Zn2SSe (space group P3m1, no. 156) | GGA-PBEsol | hole effective mass (harmonic mean over directions): 0.333 m0
SiGe (space group R-3m, no. 166) | r²SCAN | hole effective mass (harmonic mean over directions): 0.174 m0
Sn3SiO8 (space group Pmmm, no. 47), -1% biaxial strain in the (010) plane | r2SCAN+rVV10 | hole effective mass (harmonic mean over directions): 1.803 m0
Ba2LaTaO6 (space group C2/m, no. 12) | GGA-PBE | hole effective mass (harmonic mean over directions): 1.803 m0
Ge3Si5 (space group Cm, no. 8), +1% uniaxial strain along [100] | GFN1-xTB (tight binding) (remark: doubtful: the gap is so narrow that the bands may be inverted) | hole effective mass (harmonic mean over directions): 0.221 m0
Ga2AlAs3 (space group Imm2, no. 44), -0.8% uniaxial strain along [010] | PBE+D3 | hole effective mass (harmonic mean over directions): 0.117 m0 | elastic strain energy: 0.512 meV/atom | longitudinal stress in uniaxial tension (+) or compression (−): -0.879 GPa
HFeO2 (space group P-1), at 2 GPa | revTPSS (remark: doubtful: the cell isn't fully relaxed) | hole effective mass (harmonic mean over directions): 2.218 m0 | max. atomic spin moment m_s: 3.806 Bohr magnetons [experimental value: HFeO2 (α (goethite), Pnma) at ambient pressure: ordered moment = 4 μB (for Fe)]
CdSn3O4 (space group P4mm, no. 99) | LDA | hole effective mass (harmonic mean over directions): 0.907 m0